Calculated properties

compound	system	functional	Zr–O_alcohol distance to the ligand [Å]	length of the Zr–O(H) bond [Å]	length of the shortest Zr–OH₂ bond [Å]	longest Zr–OH2 bond length [Å]
aqueous species Zr(C2H5O2)(OH)(H2O)5²⁺	distorted capped octahedral, singlet, ligand bound by 1 alcohol O, protonated at alcohol O; ligand, in any protonation state: ethylene glycol	B3LYP-D4/C-PCM with no outer waters	1.934	1.990	2.307	2.464